First-principles data

Task: estimate the PET-OMat-S (machine-learned potential) result for Cu₂CdSiS₂Te₂ (Fmm2, no. 42).
Answer: mean atomic volume 23.8 Å3/atom